Simulation summary

According to HISS, C on O's site next to Si on Hf's site in monoclinic HfO2 in P21/c (on the O site with 4 Hf neighbours at a mean 2.20 Å, net spin 0 μB at charge +2 and 1 μB at charge +1, in a metastable form at charge +2) (remark: it has rearranged away from the named sites; one charge is never the lowest (negative U); such barriers missed their lab check, and real ones can be far lower) has a classical e⁻ capture barrier (CCD curve crossing, q<sub>initial</sub> = +2) of 1.20 eV and a ΔE<sub>b</sub> for e⁻ capture (Marcus), initial charge state +2 of 1.00 eV.